formula & space group & system & method & static dielectric constant κ & experiment \\
\hline
α-Na$_{2}$MoO$_{4}$ & - & +1% strain applied along the [001] axis & DFT (r2SCAN) & 6.0 & unstrained Na2MoO4 (α, Fd-3m): static permittivity = 4.1 (ceramic, at 13.394 GHz, sintered at 660 °C) \\
trigonal ordered Ga$_{0.5}$Al$_{0.5}$N & P3m1, #156 & +0.8% biaxial strain parallel to (0001) & DFT-PBEsol & 9.6 & - \\